With DFT-PBEsol, we obtain for a vacancy on the Ga sublattice of wurtzite gallium mononitride [P63mc, #186] (net charge -3 e) (remark: a lower structure may have been missed; this charge state may not be the stable one) a radial distance r from the vacancy site to each of the 3 nearest N atoms of 2.07 angstrom and a separation between the vacancy and its 4th closest N atom of 2.13 angstrom.